According to DFT-PBEsol, ZrGeO4 in No. 88 (-1.2% biaxial strain in the (110) plane) has an energy relative to the unstrained cell of 3.208 meV/atom and a mean in-plane stress, positive in tension of -3.981 GPa.